Simulation summary

At the binary-encounter-Bethe (BEB) theory on G0W0 levels//ωB97X-D3(BJ) level, gaseous RhCp (name: (cyclopentadienyl)rhodium) (remark: not checked against measurements) shows an electron-impact TICS at 8 eV of 0.404 Å², an electron-impact TICS at 10 eV of 1.73 Å², an electron-impact TICS at 12 eV of 3.34 Å², an electron-impact TICS at 15 eV of 5.99 Å², an electron-impact TICS at 20 eV of 10.2 Å² and an electron-impact TICS at 30 eV of 15.8 Å².